DFT results

We ran r2SCAN on VWRh2 (P4/mmm) and found that its mean Bader charge (V) is 1.09 e, its mean Bader charge (W) is 0.56 e and its mean Bader charge (Rh) is -0.82 e.

We ran r2SCAN on Sc4CoRh2 (R-3m) and found that its mean Bader charge (Sc) is 1.45 e, its mean Bader charge (Co) is -1.08 e and its mean Bader charge (Rh) is -2.36 e.

When FeNbTe2 (P2_1/c) is calculated with r²SCAN+rVV10, the mean Bader charge (Fe) is 0.10 e, the mean Bader charge (Nb) is 1.04 e and the mean Bader charge (Te) is -0.57 e.

We ran r2SCAN on HfTi6In5 (Immm) and found that its mean Bader charge (Hf) is 0.31 e, its mean Bader charge (Ti) is 0.77 e and its mean Bader charge (In) is -0.99 e.

We ran r2SCAN on LaHfGe3 (P6_3/mmc) and found that its mean Bader charge (La) is 1.58 e, its mean Bader charge (Hf) is 1.29 e and its mean Bader charge (Ge) is -0.96 e.

We ran r²SCAN+rVV10 on CuPuGeTe3 (P2_1/m) and found that its mean Bader charge (Cu) is 0.12 e, its mean Bader charge (Pu) is 1.52 e, its mean Bader charge (Ge) is 0.53 e and its mean Bader charge (Te) is -0.72 e.

We ran r2SCAN on LaPt3Si (I4mm) and found that its mean Bader charge (La) is 1.70 e, its mean Bader charge (Pt) is -1.05 e and its mean Bader charge (Si) is 1.46 e.

We ran r²SCAN+rVV10 on C15H14O4 (P-1) and found that its mean Bader charge (C) is 0.15 e, its mean Bader charge (H) is 0.19 e and its mean Bader charge (O) is -1.24 e.

When Ga2Al3 (R-3m) is calculated with r2SCAN, the mean Bader charge (Ga) is -0.43 e and the mean Bader charge (Al) is 0.29 e.

When SrAg2ZnSn (Imm2) is calculated with r2SCAN, the mean Bader charge (Sr) is 1.43 e, the mean Bader charge (Ag) is -0.48 e, the mean Bader charge (Zn) is -0.18 e and the mean Bader charge (Sn) is -0.28 e.

We ran r2SCAN on VMn2Al3 (P4mm) and found that its mean Bader charge (V) is 0.46 e, its mean Bader charge (Mn) is -0.72 e and its mean Bader charge (Al) is 0.32 e.

We ran r2SCAN on Zr3CoSi3 (C2/m) and found that its mean Bader charge (Zr) is 1.40 e, its mean Bader charge (Co) is -0.75 e and its mean Bader charge (Si) is -1.16 e.

We ran r²SCAN+rVV10 on low-temperature germanium disulphide (Fdd2) and found that its mean Bader charge (Ge) is 1.42 e and its mean Bader charge (S) is -0.71 e.

We ran r2SCAN on Ir2FeGa (I4/mmm) and found that its mean Bader charge (Ir) is -0.85 e, its mean Bader charge (Fe) is 0.88 e and its mean Bader charge (Ga) is 0.82 e.

We ran r²SCAN+rVV10 on Ag5MnCl12 (C2/m) and found that its mean Bader charge (Ag) is 0.77 e, its mean Bader charge (Mn) is 1.63 e and its mean Bader charge (Cl) is -0.46 e.

We ran r2SCAN on YbPd5Ga2 (I4/mmm) and found that its mean Bader charge (Yb) is 1.51 e, its mean Bader charge (Pd) is -0.56 e and its mean Bader charge (Ga) is 0.64 e.

When Sb4S5Cl2 (Pnma) is calculated with r²SCAN+rVV10, the mean Bader charge (Sb) is 1.33 e, the mean Bader charge (S) is -0.81 e and the mean Bader charge (Cl) is -0.65 e.

When Cs4K2CuSi2O8 (P42/mnm) is calculated with r²SCAN+U, the mean Bader charge (Cs) is 0.85 e, the mean Bader charge (K) is 0.84 e, the mean Bader charge (Cu) is 1.03 e, the mean Bader charge (Si) is 3.27 e and the mean Bader charge (O) is -1.58 e.

We ran r²SCAN+rVV10 on Mg4MnSe5 (I-4) and found that its mean Bader charge (Mg) is 1.65 e, its mean Bader charge (Mn) is 1.14 e and its mean Bader charge (Se) is -1.55 e.

When Na3Ca2NpS6 (C2/m) is calculated with r2SCAN, the mean Bader charge (Na) is 0.87 e, the mean Bader charge (Ca) is 1.51 e, the mean Bader charge (Np) is 2.07 e and the mean Bader charge (S) is -1.28 e.

When MgV4O10 (P-1) is calculated with r²SCAN+U, the mean Bader charge (Mg) is 1.78 e, the mean Bader charge (V) is 2.23 e and the mean Bader charge (O) is -1.07 e.

We ran r²SCAN+rVV10 on C13H21BrN2O (P-1) and found that its mean Bader charge (C) is 0.19 e, its mean Bader charge (H) is 0.10 e, its mean Bader charge (O) is -1.22 e, its mean Bader charge (N) is -1.33 e and its mean Bader charge (Br) is -0.75 e.

When LuAgSn (P63mc) is calculated with r2SCAN, the mean Bader charge (Lu) is 1.61 e, the mean Bader charge (Ag) is -0.82 e and the mean Bader charge (Sn) is -0.79 e.

When Ta4Rh5As5 (I-4) is calculated with r2SCAN, the mean Bader charge (Ta) is 1.57 e, the mean Bader charge (Rh) is -0.82 e and the mean Bader charge (As) is -0.44 e.